Calculated properties

formula & symmetry & system & theory & computed smallest direct gap [eV] \\
\hline
Ba1 Pd1 Te1 & - & (110)-cut slab, ~11 Å thick, indexed on the ordered crystal's axes & HISS & 1.284 \\
Hf4 S1 Se9 Ti1 & No. 8 & nanosheet, N = 2 layers & HSEsol & 0.867 \\